Simulation summary

[r²SCAN+rVV10] (100)-oriented tetragonal FePPd surface (P4/nmm), 7.2 Å slab (remark: doubtful): spin polarization near the Fermi level = -34.52 %
[GGA-PBEsol] Mn4RhAu3Sb4 (P-43m) (remark: doubtful): spin polarization near the Fermi level = 22.01 %
[GGA-PBEsol] tetragonal NbPt₉Sc₂ (P4/mmm), erbium substitutional on scandium, sublattice concentration 1/4: spin polarization near the Fermi level = -36.32 %, total spin moment per cell = 2.81 Bohr magnetons, max. atomic spin moment m_s = 2.736 Bohr magnetons
[r²SCAN] MnRuNiGa (F-43m), (110) surface, 4.1 Å film (remark: doubtful): spin polarization near the Fermi level = 19.90 %
[BEEF-vdW] hexagonal CdEuSn (P6₃mc), magnesium substitutional on tin, sublattice concentration 1/12: spin polarization near the Fermi level = 90.21 %, total spin moment per cell = 84.42 Bohr magnetons, max. atomic spin moment m_s = 6.643 Bohr magnetons
[GGA-PBEsol] half-Heusler AuErPb, aluminum substitutional on lead, sublattice concentration 1/8: spin polarization near the Fermi level = -77.54 %, total spin moment per cell = 21.32 Bohr magnetons, max. atomic spin moment m_s = 2.565 Bohr magnetons
[DFT-LDA] cubic Au₃V (Pm-3m): spin polarization near the Fermi level = 52.73 %, max. atomic spin moment m_s = 2.413 Bohr magnetons
[GGA-PBEsol] tetragonal Al₂Fe₃Ga (P4/mmm), manganese substitutional on iron (14-fold site), sublattice concentration 1/12 (remark: doubtful: the average over energy may be far from the value at the Fermi level itself, and can even change the other way): spin polarization near the Fermi level = -56.04 %
[r²SCAN+rVV10] Hf2Zr2Co2In5 (P2/m), neutral Co-on-In antisite (next to 1 Co, 4 Hf, 5 In and 2 Zr), 33-atom cell: spin polarization near the Fermi level = 1.29 %, total spin moment per cell = 3.882 Bohr magnetons, max. atomic spin moment m_s = 1.836 Bohr magnetons
[GGA-PBEsol] ErPd2In (Fm-3m), neutral Pd vacancy, 32-atom cell: spin polarization near the Fermi level = -70.95 %, max. atomic spin moment m_s = 2.607 Bohr magnetons
[HSE] tetragonal In₂TiZn (P4/mmm), manganese substitutional on titanium, 25% Mn doping: spin polarization near the Fermi level = 8.81 %, total spin moment per cell = 5.111 Bohr magnetons, max. atomic spin moment m_s = 4.301 Bohr magnetons
[GGA-PBEsol] (110)-oriented tetragonal CoFe₄NiPt₂ surface (P4mm), 5.7 Å slab (remark: doubtful): spin polarization near the Fermi level = -55.65 %
[HSE] tetragonal CFeLa₂Zn (P4/mmm), cadmium substitutional on zinc, sublattice concentration 1/6: spin polarization near the Fermi level = 11.22 %, total spin moment per cell = 12.27 Bohr magnetons, max. atomic spin moment m_s = 2.787 Bohr magnetons
[rVV10] tetragonal FeMnS₂ (P-4m2), nanosheet, 4-layer slab (remark: doubtful): spin polarization near the Fermi level = 51.16 %, max. atomic spin moment m_s = 2.892 Bohr magnetons
[HSE] monoclinic CoHfSi₂Zr (C2/m), neutral cobalt on the hafnium site, cell size N_atoms = 30: spin polarization near the Fermi level = 0.18 %, total spin moment per cell = 7.946 Bohr magnetons, max. atomic spin moment m_s = 1.930 Bohr magnetons
[r²SCAN] Hf3Ti2VN6 (P3m1), neutral N vacancy (site 4 of 6), 48-atom cell: spin polarization near the Fermi level = 25.82 %, max. atomic spin moment m_s = 1.613 Bohr magnetons